SCAN run on SnGeSi18 (Cm) (remark: doubtful: it includes the strain energy of another functional's geometry) finished: enthalpy of mixing ΔH_mix from the Cm end members GeSi9 and SnSi9 = 0.460 meV/atom